Computed values

According to r²SCAN, palmierite-type strontium orthovanadate (under uniaxial strain of +1.5% in the [1-100] direction) has a strain averaged over the two transverse directions of -0.381 %.

According to SOGGA11, trigonal Pb2Hg2SSe3 (P3m1) has a formation enthalpy of -0.30 eV atom⁻¹.

At the GGA-PBEsol level, rhombohedral Co3Ca2P (R-3m) shows an electronic density of states near the Fermi level (within about 0.2 eV) of 0.987 states/eV per atom, a spin polarization near the Fermi level of -44.33 % and a maximum local spin moment of 0.456 μ_B.

According to TASK, triclinic C14H12N2S4 (P-1) (at 2 gigapascals) has a hole effective mass (harmonic mean over directions) of 3.531 m_e.

According to LDA, B2 rhodium aluminide (biaxially strained by +1.5% in the (001) plane, cell otherwise fixed) has an electronic density of states near the Fermi level (within about 0.2 eV) of 0.356 states/eV per atom and a mean Fermi velocity ⟨vF⟩ of 4.834 10⁵ m/s.

According to r²SCAN, tetragonal PdRh (I41/amd) (under uniaxial strain of +1% in the [001] direction) has a strain averaged over the two transverse directions of -0.353 %.

According to r²SCAN, trigonal IrRu2O6 (P-3m1) has a formation enthalpy of -0.84 eV atom⁻¹.

According to GGA-PBEsol, CsRb3Mn2Sb4 (Amm2) has an atomic volume of 35.7 Å3/atom.

At the HSE level, rhombohedral Zn2MgBa (R3m) shows an atomic volume of 28.4 Å3/atom.

According to LMBJ, ZnO (F-43m) (+1.12% shear strain between [110] and [001]) has a computed direct gap Eg,dir of 2.660 eV. In experiments on unstrained ZnO (zinc blende, F-43m), the band gap is 3.27 eV.

At the PBEsol+DMFT level, Co4Ni3Al (P2/m) shows a maximum PM-phase persistent d-shell moment of 1.074 μ_B, a max. instantaneous d moment of 1.684 μ_B and a quasiparticle mass renormalization of 2.246.

At the MACE-MPA-0 (machine-learned potential) level, monoclinic IrGe2 (C2/m) shows a lowest Γ-point phonon frequency excluding acoustic modes (imaginary reported as negative) of 67.27 cm^-1.

At the MS1 level, tetragonal CoFeSn2Zr2 (P4212) (remark: doubtful) shows an atomic volume of 18.0 Å3/atom.

According to PET-OMat-S (machine-learned potential), tetragonal Al2NiAg2Ru3 (P4/mmm) has a bulk modulus K of 150 GPa.

At the HSE06+D3 level, monoclinic Bi2Sb4SeTe8 (Cm) (under biaxial strain of +1.2% in the (001) plane) shows a computed E_gap of 0.55 eV.

According to HSE, monoclinic Ni2Pt5Co2Pd (P2/m) has an electronic density of states near the Fermi level (within about 0.2 eV) of 0.282 states/eV per atom, a spin polarization near the Fermi level of -6.00 % and a maximum local spin moment of 2.469 μ_B.